DFT results

## initially bare Al(111), then modified (added F: 3.6 per nm²), recoil ejection of AlF from the surface, kick along the outward normal to the group AlF as a whole with ligands that it shared with its neighbours, which has 8 Al-Al and 1 F-Al bonds to the surface and whose Al lies 3.72 Å below the highest atom, 0.83 nm² cell at 0 K, one trajectory after a recoil of 4.942 eV
r2SCAN molecular dynamics results
maximum pull-back force F$_{max}$(AlF): 2.67 eV/Å
height gain of the AlF at peak restoring force: 1.01 Å
ejection angle from the surface normal as the AlF clears the surface: 11 °
lateral center-of-mass kinetic energy of AlF upon detachment from the surface: 0.01 eV
internal (rotational + vibrational) kinetic energy of the ejected AlF as it comes clear: 0.52 eV
E$_{kin}$ of the slab at the instant the ejected AlF clears the surface: 0.70 eV